First-principles data

Formula  Space group  System  Functional  Result
ZnCuScMg  #216  -  N12-SX  density of states within about 0.2 eV of the Fermi level 0.399 states/eV per atom; mean Fermi velocity 6.896 10⁵ m/s
ZrYBa2O6  #12  (001) plane strained biaxially by +2.4%  r²SCAN  lattice constant a 10.77 Å; lattice constant b 6.215 Å; lattice constant c 6.079 Å; density 5.595 g/cm³; mean distance to the nearest neighbour 2.252 Å; shortest distance from Zr to its first shell of neighbours 2.108 Å